Calculated properties

Formula & Space group & System & Theory & ω at 50% κph accumulation [cm-1] & ω at 90% κph accumulation [cm-1] \\
\hline
Y2BaS4 & Pnma, orthorhombic & T/K = 300 & r2SCAN+rVV10 & 48 & 123 \\